DFT results

r2SCAN meta-GGA gives monoclinic La₄Ru₂Zn₃ in C2/m a ρλ along the worst axis of 35.7 ×10⁻¹⁶ Ω m². r²SCAN+rVV10 predicts that monoclinic KLiTe₃Zr in P2₁/m has an energy spacing of the two uppermost valence bands of 0.00 eV. r²SCAN+rVV10 gives tetragonal Ag₂GeMgTe₄ in I4̄2m an energy spacing of the two uppermost valence bands of 0.00 eV. r2SCAN meta-GGA gives orthorhombic AlInLa in Pnma a ρλ along the worst axis of 30.8 ×10⁻¹⁶ Ω m² and a degree of spin polarization of the current of 12 %.